Computed values

monoclinic C8H10BaN2O7 (space group C2/c, no. 15) was studied in r²SCAN+rVV10, where its barium 5p occupation number per atom equals 6.0, its barium 5p band centre (filled states only, valence band top at zero) equals -10.31 eV, its carbon 2p occupation number per atom equals 2.3, its carbon 2p band centre (filled states only, valence band top at zero) equals -5.90 eV, its oxygen 2p occupation number per atom equals 4.8 and its oxygen 2p band centre (filled states only, valence band top at zero) equals -3.05 eV.
Within r²SCAN+rVV10, monoclinic AlRb2CsS3 (space group C2/m, no. 12) is found to have a cesium 5p occupation number per atom of 6.0, a cesium 5p band centre (filled states only, valence band top at zero) of -7.78 eV, a rubidium 4p occupation number per atom of 6.0, a rubidium 4p band centre (filled states only, valence band top at zero) of -10.40 eV, an aluminum 3p occupation number per atom of 1.7 and a sulfur 3p occupation number per atom of 5.1.
Within r²SCAN+rVV10, monoclinic Sr2GeAs2 (space group P21/c, no. 14) is found to have a germanium 4s occupation number per atom of 1.4, a germanium 4s band centre (filled states only, valence band top at zero) of -8.89 eV, a germanium 4p occupation number per atom of 2.8, an arsenic 4s occupation number per atom of 1.7, an arsenic 4s band centre (filled states only, valence band top at zero) of -10.04 eV and an arsenic 4p occupation number per atom of 4.4.
Within r²SCAN+U, MnSb4O12 (space group P1) is found to have a manganese 3d occupation number per atom of 4.8, a manganese 3d band centre (filled states only, valence band top at zero) of -4.39 eV, an antimony 5s occupation number per atom of 0.7, an antimony 5s band centre (filled states only, valence band top at zero) of -8.47 eV, an antimony 5p occupation number per atom of 1.1 and an antimony 5p band centre (filled states only, valence band top at zero) of -5.11 eV.
Within r²SCAN, MgCdIn4S8 (space group R3m) is found to have a cadmium 4d occupation number per atom of 10, a cadmium 4d band centre (filled states only, valence band top at zero) of -7.42 eV, an indium 5s occupation number per atom of 0.9, an indium 5s band centre (filled states only, valence band top at zero) of -5.81 eV, an indium 5p occupation number per atom of 1.5 and a sulfur 3p occupation number per atom of 4.8.
tetragonal CaTeSe2 (space group P4/mmm, no. 123) was studied in r²SCAN+rVV10, where its tellurium 5s occupation number per atom equals 1.9, its normalized first moment of the occupied Te 5s projected density of states about EF equals -11.60 eV, its tellurium 5p occupation number per atom equals 3.8, its normalized first moment of the occupied Te 5p projected density of states about EF equals -3.53 eV, its selenium 4p occupation number per atom equals 4.8 and its normalized first moment of the occupied Se 4p projected density of states about EF equals -3.51 eV.
Within r²SCAN, TiMn2P12 (space group C2/c) is found to have a titanium 3d occupation number per atom of 2.9, a normalized first moment of the occupied Ti 3d projected density of states about EF of -2.10 eV, a manganese 3d occupation number per atom of 6.1, a normalized first moment of the occupied Mn 3d projected density of states about EF of -1.93 eV, a phosphorus 3p occupation number per atom of 3.4 and a normalized first moment of the occupied P 3p projected density of states about EF of -4.68 eV.
Within r²SCAN, monoclinic WZn2AgO6 (space group C2/m, no. 12) is found to have an oxygen 2p occupation number per atom of 5.0 and an oxygen 2p band centre (filled states only, valence band top at zero) of -3.46 eV.
Sc5Pt3 (space group P4/ncc) was studied in r²SCAN, where its scandium 3d occupation number per atom equals 1.8, its normalized first moment of the occupied Sc 3d projected density of states about EF equals -2.20 eV, its platinum 5d occupation number per atom equals 9.0 and its normalized first moment of the occupied Pt 5d projected density of states about EF equals -3.96 eV.
cubic PdRuZrSc (space group F-43m, no. 216) was studied in r²SCAN, where its palladium 4d occupation number per atom equals 9.2 and its normalized first moment of the occupied Pd 4d projected density of states about EF equals -4.05 eV.
monoclinic Zn2Ba3As4 (space group C2/m, no. 12) was studied in r²SCAN+rVV10, where its barium 5p occupation number per atom equals 6.0, its normalized first moment of the occupied Ba 5p projected density of states about EF equals -13.56 eV, its zinc 3d occupation number per atom equals 10, its normalized first moment of the occupied Zn 3d projected density of states about EF equals -7.28 eV, its arsenic 4s occupation number per atom equals 1.8 and its normalized first moment of the occupied As 4s projected density of states about EF equals -10.42 eV.
orthorhombic CuY3 (space group Cmcm, no. 63) was studied in r²SCAN, where its yttrium 4d occupation number per atom equals 2.1, its normalized first moment of the occupied Y 4d projected density of states about EF equals -1.25 eV, its copper 3d occupation number per atom equals 9.7 and its normalized first moment of the occupied Cu 3d projected density of states about EF equals -3.40 eV.
monoclinic Cu2CaTl3F9 (space group C2, no. 5) was studied in r²SCAN+U, where its fluorine 2p occupation number per atom equals 5.7 and its fluorine 2p band centre (filled states only, valence band top at zero) equals -2.79 eV.
Within r²SCAN, orthorhombic Co2MoNb2Ta (space group Fmm2, no. 42) is found to have a cobalt 3d occupation number per atom of 7.8 and a normalized first moment of the occupied Co 3d projected density of states about EF of -2.26 eV.
tetragonal CuPt6Mo (space group P4/mmm, no. 123) was studied in r²SCAN, where its molybdenum 4d occupation number per atom equals 5.1, its normalized first moment of the occupied Mo 4d projected density of states about EF equals -3.75 eV, its platinum 5d occupation number per atom equals 8.9, its normalized first moment of the occupied Pt 5d projected density of states about EF equals -3.80 eV, its copper 3d occupation number per atom equals 9.8 and its normalized first moment of the occupied Cu 3d projected density of states about EF equals -2.13 eV.
rhombohedral RuLa2Ba (space group R-3m, no. 166) was studied in r²SCAN, where its ruthenium 4d occupation number per atom equals 7.5 and its normalized first moment of the occupied Ru 4d projected density of states about EF equals -1.78 eV.